With r2SCAN+rVV10, we obtain for the (111) surface of HfCuSi2 [P4/nmm] a surface formation energy of 1.91 J m⁻².

Calculations on the (010) surface of ZnLa4Te3 [Cmmm] with r2SCAN+rVV10 yield a surface formation energy of 0.68 J m⁻².

Calculations on the (010) surface of SnGeO4 [P21/c] with r2SCAN yield a surface formation energy of 1.27 J m⁻².

With r2SCAN+rVV10, we obtain for the (001) surface of K2TeSe3 [P21/c] a surface formation energy of 0.20 J m⁻².

Calculations on the (201) surface of L10 NiPt [P4/mmm] with r2SCAN yield a surface formation energy of 2.01 J m⁻².

With r2SCAN, we obtain for the (310) surface of Pd3Te [I-4] (remark: perhaps lowered by a distortion) a surface formation energy of 0.72 J m⁻².

Calculations on the (10-13) surface of V3Ta2Si [P63/mmc] with r2SCAN yield a surface formation energy of 2.87 J m⁻².

With RPBE, we obtain for the (010) surface of Sn4RhSr [Cmcm] a surface formation energy of 0.34 J m⁻².

Calculations on the (111) surface of RuGa3 [P42/mnm] (another cut) with r2SCAN (remark: may be polar) yield a surface formation energy of 1.39 J m⁻².

Calculations on the (210) surface of ZnMg7Sb8F40 [P1] with r2SCAN yield a surface formation energy of 0.35 J m⁻².

Calculations on the (011) surface of Ti8Al7SbN16 [P-1] with r2SCAN yield a surface formation energy of 0.85 J m⁻².

With r2SCAN, we obtain for the (001) surface of Zn8RhSi7Sb16 [I-4] a surface formation energy of 0.61 J m⁻².